Relaxed structures from a DFT study of C on O's site next to F on O's site in In2O3 (Ia-3)

They can include metastable forms, forms that only their symmetry keeps from distorting, and reference structures, such as a clean host or a free molecule. Many lattices were held, and may come from another functional. Learned potentials proposed many of the starting structures, and made any amorphous part.

A supercell with the defect (1 C, 1 F, 32 In and 46 O atoms, charge +1), relaxed in r2SCAN:
80
Lattice="0 10.157 0 0 0 -10.157 -10.157 0 0" pbc="T T T"
In -2.561 2.235 -10.148
In -7.74 2.776 -10.04
In -5.184 5.191 -9.97
O -8.233 5.958 -9.614
O -6.529 1.267 -9.185
O -3.7 3.8 -9.183
O -1.446 8.816 -9.17
O -0.974 1.407 -8.819
O -9.263 3.635 -8.771
O -1.213 6.045 -8.752
O -5.988 8.776 -8.794
O -3.73 1.008 -8.732
O -3.995 6.554 -8.745
O -8.804 9.034 -8.738
O -6.463 3.921 -8.636
In -5.065 2.51 -7.919
In -0.071 7.654 -7.915
In -2.21 0.021 -7.608
In -7.928 4.995 -7.595
In -2.863 5.089 -7.597
In -7.27 10.129 -7.6
In -0.02 2.509 -7.248
In -5.064 7.626 -7.249
O -9.157 6.47 -6.559
O -8.819 0.941 -6.52
O -1.347 4.112 -6.511
O -6.41 6.019 -6.475
O -3.734 9.201 -6.505
O -6.059 1.424 -6.39
O -4.119 3.663 -6.381
O -0.985 8.742 -6.392
O -1.43 1.343 -6.036
O -8.742 3.719 -6.013
O -3.667 6.414 -6.003
O -6.499 8.795 -6.039
In -7.619 2.207 -5.055
In -2.548 2.891 -5.076
In -0.031 5.07 -5.1
In -7.624 7.263 -5.095
In -2.544 7.966 -5.071
In -5.081 10.153 -5.091
In -0.001 10.155 -5.074
In -5.098 5.087 -5.015
O -3.643 1.329 -4.134
O -1.445 6.413 -4.111
O -8.736 8.799 -4.131
O -6.54 3.762 -3.951
O -4.09 8.758 -3.761
O -6.429 0.965 -3.672
O -9.196 1.412 -3.748
O -1 3.653 -3.741
O -8.86 6.041 -3.734
O -6.074 6.539 -3.66
O -3.773 4.099 -3.614
O -1.334 9.191 -3.646
In -5.062 2.484 -2.939
In -0.009 7.614 -2.895
In -7.974 10.151 -2.568
In -2.869 0.015 -2.549
In -2.242 5.083 -2.53
In -7.406 5.15 -2.466
In -0.049 2.485 -2.222
In -5.02 7.674 -2.235
O -6.337 9.232 -1.509
O -1.363 0.973 -1.411
O -4.106 1.445 -1.359
O -8.842 3.914 -1.435
O -3.841 6.066 -1.401
O -0.979 6.482 -1.35
O -9.209 8.743 -1.362
F -6.031 3.352 -1.207
O -1.471 3.745 -0.982
O -3.617 8.833 -0.971
O -8.745 1.249 -0.945
C -7.059 6.107 -0.5
In -10.145 5.01 -0.056
In -7.539 8.127 -0.068
In -5.043 0.025 -0.001
In -2.522 7.267 -0.013
In -0.037 10.126 -0.007

A supercell with the defect (1 C, 1 F, 32 In and 46 O atoms, charge +1), relaxed in HSE06:
80
Lattice="0 10.157 0 0 0 -10.157 -10.157 0 0" pbc="T T T"
In -2.565 2.24 -10.146
In -7.744 2.775 -10.041
In -5.189 5.21 -9.961
O -8.229 5.9 -9.621
O -6.534 1.267 -9.182
O -3.708 3.809 -9.175
O -1.442 8.819 -9.166
O -0.985 1.4 -8.821
O -9.266 3.616 -8.769
O -1.212 6.053 -8.755
O -5.981 8.789 -8.796
O -3.735 1.021 -8.732
O -3.992 6.56 -8.741
O -8.8 9.014 -8.747
O -6.465 3.913 -8.635
In -5.069 2.516 -7.916
In -0.073 7.656 -7.91
In -2.214 0.023 -7.612
In -7.926 4.98 -7.59
In -2.864 5.091 -7.594
In -7.271 10.128 -7.604
In -0.024 2.501 -7.248
In -5.06 7.633 -7.247
O -9.154 6.46 -6.568
O -8.82 0.938 -6.523
O -1.347 4.11 -6.511
O -6.41 6.025 -6.468
O -3.731 9.2 -6.504
O -6.064 1.426 -6.39
O -4.114 3.668 -6.377
O -0.989 8.744 -6.392
O -1.43 1.341 -6.041
O -8.746 3.713 -6.013
O -3.667 6.418 -6.004
O -6.495 8.798 -6.047
In -5.077 0.004 -5.097
In -7.618 2.209 -5.053
In -2.547 2.894 -5.077
In -0.03 5.067 -5.097
In -7.622 7.265 -5.098
In -2.538 7.966 -5.071
In -10.155 10.154 -5.076
In -5.098 5.092 -5.01
O -3.641 1.336 -4.129
O -1.442 6.412 -4.104
O -8.733 8.799 -4.129
O -6.539 3.769 -3.947
O -9.188 1.407 -3.751
O -4.074 8.773 -3.768
O -6.424 0.971 -3.675
O -1.007 3.652 -3.743
O -8.859 6.05 -3.741
O -6.075 6.548 -3.653
O -3.774 4.102 -3.61
O -1.328 9.186 -3.648
In -5.06 2.488 -2.941
In -0.006 7.614 -2.892
In -2.857 0.025 -2.552
In -7.969 10.151 -2.57
In -2.242 5.086 -2.527
In -7.413 5.164 -2.457
In -4.999 7.687 -2.251
In -0.046 2.485 -2.228
O -6.33 9.222 -1.512
O -1.357 0.983 -1.413
O -4.098 1.45 -1.36
O -8.853 3.908 -1.438
O -3.839 6.087 -1.396
O -9.199 8.749 -1.366
O -0.981 6.478 -1.348
F -6.05 3.338 -1.218
O -1.48 3.746 -0.986
O -3.608 8.844 -0.981
O -8.744 1.246 -0.95
C -7.09 6.095 -0.469
In -10.153 4.996 -0.051
In -7.524 8.125 -0.074
In -5.04 0.033 -0.003
In -2.52 7.275 -0.012
In -0.035 10.125 -0.012

A supercell with the defect (1 C, 1 F, 32 In and 46 O atoms, charge +1), relaxed in PBEsol:
80
Lattice="0 10.157 0 0 0 -10.157 -10.157 0 0" pbc="T T T"
In -2.563 2.237 -10.146
In -7.743 2.777 -10.038
In -5.197 5.207 -9.97
O -8.226 5.89 -9.615
O -6.525 1.268 -9.189
O -3.709 3.806 -9.182
O -1.439 8.815 -9.171
O -0.978 1.402 -8.82
O -9.27 3.626 -8.763
O -1.216 6.045 -8.755
O -5.979 8.784 -8.799
O -8.796 9.025 -8.751
O -3.729 1.013 -8.735
O -3.996 6.559 -8.748
O -6.467 3.916 -8.637
In -5.064 2.513 -7.923
In -0.065 7.651 -7.919
In -2.208 0.02 -7.612
In -7.929 4.975 -7.579
In -2.87 5.09 -7.596
In -7.269 10.129 -7.605
In -0.026 2.502 -7.242
In -5.062 7.628 -7.247
O -9.156 6.46 -6.56
O -8.816 0.939 -6.52
O -1.351 4.111 -6.509
O -6.413 6.022 -6.468
O -3.73 9.201 -6.507
O -6.063 1.427 -6.397
O -4.121 3.671 -6.381
O -0.984 8.744 -6.398
O -1.432 1.341 -6.035
O -8.753 3.713 -6.005
O -3.671 6.416 -6.002
O -6.495 8.797 -6.045
In -5.076 0.006 -5.101
In -7.618 2.208 -5.053
In -2.55 2.899 -5.077
In -0.034 5.073 -5.096
In -7.624 7.264 -5.097
In -2.538 7.969 -5.077
In 0.001 10.155 -5.077
In -5.102 5.089 -5.01
O -3.644 1.338 -4.134
O -1.444 6.417 -4.107
O -8.736 8.8 -4.133
O -6.544 3.771 -3.943
O -4.076 8.774 -3.771
O -6.426 0.97 -3.679
O -9.193 1.411 -3.75
O -1.004 3.659 -3.739
O -8.856 6.048 -3.733
O -1.329 9.189 -3.65
O -3.774 4.103 -3.614
O -6.077 6.543 -3.65
In -5.064 2.491 -2.938
In -0.007 7.614 -2.895
In -2.861 0.027 -2.556
In -7.972 10.153 -2.575
In -2.242 5.088 -2.53
In -7.403 5.167 -2.449
In -4.994 7.684 -2.251
In -0.047 2.485 -2.224
O -6.321 9.234 -1.526
O -1.36 0.978 -1.407
O -4.101 1.45 -1.363
O -8.842 3.913 -1.43
O -3.841 6.076 -1.396
O -9.201 8.751 -1.369
O -0.975 6.476 -1.349
F -6.029 3.372 -1.204
O -8.743 1.249 -0.951
O -1.477 3.742 -0.989
O -3.605 8.841 -0.98
C -7.118 6.099 -0.445
In -7.519 8.141 -0.086
In -5.035 0.03 -0.007
In -0.003 4.993 -0.049
In -2.518 7.268 -0.014
In -0.033 10.126 -0.009

A supercell with the defect (1 C, 1 F, 32 In and 46 O atoms, charge +1), relaxed in RPBE:
80
Lattice="0 10.157 0 0 0 -10.157 -10.157 0 0" pbc="T T T"
In -2.559 2.235 -10.143
In -7.741 2.78 -10.04
In -5.195 5.203 -9.968
O -8.232 5.967 -9.613
O -6.532 1.264 -9.191
O -3.697 3.807 -9.187
O -1.452 8.817 -9.174
O -0.97 1.415 -8.823
O -9.272 3.634 -8.774
O -3.998 6.568 -8.75
O -5.978 8.767 -8.8
O -3.729 1.003 -8.723
O -1.21 6.034 -8.747
O -8.802 9.038 -8.736
O -6.463 3.923 -8.631
In -5.061 2.508 -7.922
In -0.063 7.646 -7.928
In -2.205 0.016 -7.607
In -7.935 4.992 -7.593
In -2.867 5.089 -7.6
In -7.268 10.128 -7.603
In -0.022 2.506 -7.243
In -5.065 7.623 -7.242
O -9.16 6.472 -6.552
O -8.823 0.937 -6.531
O -1.346 4.111 -6.521
O -6.407 6.017 -6.486
O -3.738 9.202 -6.51
O -6.059 1.432 -6.388
O -4.127 3.658 -6.377
O -0.979 8.726 -6.391
O -1.442 1.335 -6.031
O -8.739 3.723 -6.007
O -3.66 6.404 -5.998
O -6.51 8.799 -6.037
In -7.618 2.209 -5.055
In -2.552 2.895 -5.076
In -0.035 5.072 -5.099
In -7.628 7.258 -5.097
In -2.545 7.967 -5.072
In -5.082 10.152 -5.09
In -0.001 10.153 -5.078
In -5.105 5.084 -5.013
O -3.635 1.324 -4.137
O -1.456 6.407 -4.111
O -8.728 8.803 -4.136
O -6.555 3.77 -3.947
O -9.199 1.42 -3.756
O -4.094 8.746 -3.761
O -6.425 0.965 -3.665
O -1.001 3.647 -3.744
O -8.864 6.039 -3.723
O -6.077 6.547 -3.664
O -3.781 4.103 -3.605
O -1.328 9.192 -3.639
In -5.063 2.487 -2.939
In -0.009 7.613 -2.899
In -7.978 10.151 -2.572
In -2.87 0.015 -2.55
In -2.244 5.085 -2.53
In -7.395 5.165 -2.453
In -0.052 2.483 -2.223
In -5.023 7.666 -2.224
O -6.325 9.246 -1.527
O -1.358 0.967 -1.412
O -4.103 1.455 -1.355
O -8.838 3.916 -1.446
O -3.85 6.053 -1.402
O -9.208 8.731 -1.357
O -0.972 6.489 -1.347
F -6.006 3.372 -1.193
O -1.48 3.749 -0.984
O -3.605 8.833 -0.968
O -8.734 1.245 -0.946
C -7.072 6.108 -0.486
In -10.146 5.01 -0.061
In -7.526 8.135 -0.077
In -5.035 0.025 -0.002
In -2.519 7.261 -0.015
In -0.032 10.124 -0.004
